{"compound": "Sc2Se3", "space_group": "R-3m, rhombohedral", "method": "r2SCAN+D3(BJ)", "computed E_g [eV]": 1.5, "measured": "Sc2Se3 (Fddd): band gap = 2.13 eV"}